{"formula": "a-SiO2 with an OH site density of 4.1 sites/nm²", "case": "(1,3-cyclohexadiene)(methylcyclopentadienyl)iridium adsorbed, simulation cell cross-section 1.45 nm²", "xc": "transition-state theory on rev-vdW-DF2//r2SCAN+rVV10", "remark": "not checked against measurements; one patch of a glass that a learned potential made; the slab has a lower form", "kB T² d ln k_des/dT for molecular desorption at 250 °C [eV]": 0.88, "decadic logarithm of the molecular desorption rate constant in s⁻¹ at 150 °C": 7.4, "decadic logarithm of the molecular desorption rate constant in s⁻¹ at 250 °C": 9.4, "decadic logarithm of the molecular desorption rate constant in s⁻¹ at 350 °C": 10.8, "decadic logarithm of the molecular desorption rate constant in s⁻¹ at 450 °C": 11.7}
{"formula": "clean Ru(0001) surface", "case": "reaction [C6H17N2Si]* + Ru(acac)3 → acac* + [C6H17N2Si]Ru(acac)2* (Ru(acac)3 = tris(acetylacetonato)ruthenium) at a full inhibitor layer of bis(dimethylamino)dimethylsilane (bound by SiMe2(NMe2)2 → SiC6H17N2* + ½ H2; 1.9 per nm²), 1.57 nm² surface unit cell, gas-phase pressure of 10 Pa", "xc": "transition-state theory on rev-vdW-DF2//r2SCAN+rVV10", "remark": "not checked against measurements; from a constrained structure, not a true saddle; with estimated vibrations", "log10 of the first-order rate constant for reaction of the adsorbed species, in s⁻¹, at 250 °C": -22.7}
{"formula": "bare TiN(100)", "case": "tricarbonyl(trimethylenemethane)ruthenium adsorbed on a full inhibitor layer of isopropanol (bound by iPrOH → C3H7O* + ½ H2; 5.0 per nm²), 1.78 nm² cell", "xc": "optB88-vdW//r2SCAN+rVV10", "remark": "not checked against measurements", "E_ads of the molecule (negative = bound) [eV]": -0.57}
{"formula": "clean Mo(110) surface", "case": "MoO2Cl2 adsorbed on a full inhibitor layer of (dimethylamino)dimethyl(3,3,3-trifluoropropyl)silane (bound by SiMe2(C2H4CF3)(NMe2) → SiC7H15NF3* + ½ H2; 2.0 per nm²), less one molecule per cell,, simulation cell cross-section 1.54 nm²", "xc": "optB88-vdW//r2SCAN+rVV10", "remark": "not checked against measurements", "E_ads of the molecule (negative = bound) [eV]": -5.06}